Calculated properties

Calculations on Dy3NiGaS7 [P6_3] (at T = 300 K) with r2SCAN yield a lattice thermal conductivity of 1.7 W/m-K, a monoisotopic lattice thermal conductivity of 1.8 W/m-K, a lattice thermal conductivity of a polycrystal with 100 nm grains of 1.2 W/m-K, a lattice thermal diffusivity α_L of 0.93 mm²/s, an isochoric heat capacity Cv of 1.87 MJ/(m³ K) and a heat-capacity-weighted anharmonic phonon linewidth as a percentage of frequency of 2.1.